{"compound": "orthorhombic tantalum pentoxide", "space_group": "Cmmm", "system": "W atom occupying a Ta lattice site, 12.5% W-doped", "method": "DFT-PBEsol", "remark": "doubtful", "total spin magnetic moment of the cell [Bohr magnetons]": 0.375, "max. atomic spin moment ms [Bohr magnetons]": 0.108}